Calculated properties

We ran r²SCAN on cobalt substitution for nickel at the type B interface between NiSi2(111) and Si(111) (2D concentration of 1.95×10¹⁴ atoms per cm²) (remark: the Fermi level reaches a band edge; an idealized interface; this method failed its lab check) and found that its electron injection barrier at the contact is 0.74 eV and its p-type SBH is 0.04 eV.
We ran r²SCAN on TiN(001)/Si(001) interface with Sn substituted for Si (2D concentration of 1.35×10¹⁴ atoms per cm²) (remark: an idealized interface; this method failed its lab check) and found that its electron injection barrier at the contact is 0.53 eV and its p-type SBH is 0.25 eV.
We ran r2SCAN with hybrid band edges on amorphous P0.8Nb0.2O2.5 on GaN (remark: a learned potential made the glass; this method failed a lab check: barrier for electrons) and found that its CBO (P0.8Nb0.2O2.5 minus GaN) is 3.082 eV.
When diamond(111) contacted by niobium-germanium is calculated with r2SCAN with HSE06 band edges (remark: this method failed its lab check), the electron injection barrier is 3.99 eV and the hole injection barrier is 1.31 eV.
When amorphous Y0.8Sc0.2O0.91N0.39 on 4H-SiC is calculated with r2SCAN with hybrid band edges (remark: a learned potential made the glass; this method failed a lab check: barrier for electrons), the CBO (Y0.8Sc0.2O0.91N0.39 minus 4H-SiC) is -0.14 eV.
When Mo(110) on Li2O(111) (antifluorite structure) is calculated with r2SCAN+rVV10 with HSE06 band edges, the electron injection barrier is 4.49 eV.
We ran r2SCAN+rVV10 with HSE06 band edges on a hexagonal niobium diselenide (0001)/silica(001) (P41212) Schottky contact (remark: this method failed a lab check: a barrier's change between two metals on one substrate) and found that its electron injection barrier is 3.47 eV and its hole injection barrier is 4.09 eV.
When Fd-3m LiZn(100) on P4/nmm ThOTe(001) is calculated with r2SCAN+rVV10 with HSE06 band edges (remark: this method failed a lab check: a barrier's change between two metals on one substrate), the electron injection barrier is -0.41 eV and the hole injection barrier is 0.95 eV.
When a monoclinic tantalum diantimonide (001)/rhombohedral boron(10-11) Schottky contact is calculated with r2SCAN+rVV10 with HSE06 band edges (remark: this method failed a lab check: a barrier's change between two metals on one substrate), the electron injection barrier is 1.43 eV and the hole injection barrier is 0.63 eV.
We ran r2SCAN+rVV10 with HSE06 band edges on a cubic YMg(111)/cubic zirconia(111) Schottky contact (remark: this method failed a lab check: a barrier's change between two metals on one substrate) and found that its electron injection barrier is 0.51 eV and its hole injection barrier is 4.48 eV.
When Ta(110) on ZrO2(101) (tetragonal zirconia structure) is calculated with r2SCAN+rVV10 with HSE06 band edges, the electron injection barrier is 1.43 eV.
We ran r2SCAN with HSE06 band edges on aluminum nitride (0001) contacted by YIn (remark: this method failed its lab check) and found that its electron injection barrier is 3.06 eV and its hole injection barrier is 2.55 eV.
When CoZn13 on Ge(111) is calculated with r2SCAN with HSE06 band edges (remark: this method failed its lab check), the electron injection barrier is 0.70 eV and the hole injection barrier is -0.05 eV.
When N-terminated diamond(111) contacted by pentatitanium trisilicide is calculated with r2SCAN with HSE06 band edges (remark: this method failed its lab check), the electron injection barrier is 0.55 eV and the hole injection barrier is 4.75 eV.
We ran r2SCAN with HSE06 band edges on aluminum nitride (10-10) contacted by yttrium dicarbide (remark: this method failed its lab check) and found that its electron injection barrier is 2.38 eV and its hole injection barrier is 3.23 eV.
When an orthorhombic dinickel silicide (001)/orthorhombic barium zinc fluoride (010) Schottky contact is calculated with r2SCAN+rVV10 with HSE06 band edges (remark: this method failed a lab check: a barrier's change between two metals on one substrate), the electron injection barrier is 1.55 eV and the hole injection barrier is 5.61 eV.